DFT results

compound  space group  system  functional  result
alpha-quartz silicon(IV) oxide  P3_221, no. 154  carbon-carbon pair (C_O–C_O), q = -1, S = 1/2, approximately C1 symmetry  HSE06  net spin on all the C atoms 0.75 electrons; net spin on all the O atoms 0.11 electrons; net spin on all the Si atoms 0.14 electrons
4H-carborundum  -  iron on the silicon site, polytype: 4H, charge: 0, electron spin: 2, site: hexagonal Si, symmetry: ~Cs  DD-PBE0 on HSE06 geometries  net spin on all the C atoms 0.29 electrons; net spin on all the Fe atoms 3.44 electrons; net spin on all the Si atoms 0.26 electrons